{"compound": "CsAuMgTe2", "space_group": "Cmme", "system": "-1.5% biaxial strain in the (010) plane", "method": "r2SCAN", "V/N [A^3/atom]": 36}
{"compound": "AuHfZr4", "space_group": "P4/mmm, No. 123", "method": "r2SCAN", "V/N [A^3/atom]": 22}
{"compound": "Ag2HgSe2SnTe2", "space_group": "Fmm2, No. 42", "method": "SOGGA", "heat of formation [eV/atom]": -0.1}
{"compound": "Mo2N5TaW2", "space_group": "P3m1, No. 156", "method": "MACE-MPA-0 (machine-learned potential)", "bulk modulus B0 [GPa]": 416}
{"compound": "Be2S4SeZn3", "space_group": "I-4m2, No. 119", "method": "vdW-DF2", "V/N [A^3/atom]": 20}
{"compound": "AgRh2Ti3", "space_group": "P4/mmm, No. 123", "method": "PBEsol", "magnetic moment per atom [μB per atom]": 0.1}
{"compound": "Cu2NiO4Si", "space_group": "P2/m, No. 10", "system": "uniaxial strain ε = +0.8% along [001]", "method": "PBE0", "softest optical mode frequency at q = 0 (negative if unstable) [1/cm]": 109.2}
{"compound": "ordered PbSe0.8Te0.2", "space_group": "I4/mmm, No. 139", "method": "PET-MAD-S 1.6 (machine-learned potential)", "remark": "without LO-TO splitting", "highest optical phonon frequency at Γ [1/cm]": 138}
{"compound": "S4Se4TaV3", "space_group": "P3m1, No. 156", "method": "rVV10", "V/N [A^3/atom]": 20}
{"compound": "CGaHfTi", "space_group": "P-3m1, No. 164", "method": "PBEsol", "softest optical mode frequency at q = 0 (negative if unstable) [1/cm]": 72.18, "basal-plane ρe-ph at 300 K [micro-ohm cm]": 12.14, "ρph(300 K) along c [micro-ohm cm]": 71.71, "electron-phonon coupling constant λ": 0.210, "mean free path of electrons at 300 K [nm]": 10.36}
{"compound": "IrLiSnTi", "space_group": "F-43m, No. 216", "system": "lattice parameters set to LiHfIrSn values", "method": "PBEsol", "softest optical mode frequency at q = 0 (negative if unstable) [1/cm]": 144.4, "direction-averaged optical dielectric constant": 20.70, "isotropically averaged refractive index n(λ → ∞)": 4.550, "ne − no": 0.000}
{"compound": "Cl2CsI2KPd", "space_group": "P2/m, No. 10", "method": "WC", "harmonic mean of the directional hole effective masses [m₀]": 1.633}